r2SCAN+rVV10 run on a-Si₃N₄ with 4.3 NH₂/nm² and 4.3 NH/nm², reaction N-H* + Ru(PhEt)(Et-chd) → N-Ru(Et-chd)(PhEt·H)* (Ru(PhEt)(Et-chd) = (1-ethyl-1,4-cyclohexadiene)(ethylbenzene)ruthenium), 1.16 nm² surface unit cell (remark: this method missed its lab check on barriers; a lower path may exist; crowded by its periodic images; its edge-sharing tetrahedra may be unusually reactive; one patch of a glass that a learned potential made; the reference surface relaxed to a lower form; the slab has a lower form) finished: apparent barrier (transition state vs. separated reactants) = 0.96 eV
r2SCAN on r2SCAN+rVV10 geometries run on amorphous SiO2 with one OH group to six Si (modelled as Si36O75H6), reaction Si-O + HF → Si-F + H-O of one molecule with one Si-O bond, at one 1.62 Å bond picked as typical, with the attacked Si bonded to 4 O, and the leaving O to 2 Si at an angle of 131° to the bond (remark: barely checked against measurements; the glass is a bond-switching model; probably about 0.2 eV too low, to judge by coupled cluster on molecules; the attacked bond doesn't fully break) finished: saddle-point energy (isolated molecule + pristine glass taken as zero) = 1.06 eV, ETS − E(lowest state of the molecule beside the bond) = 0.73 eV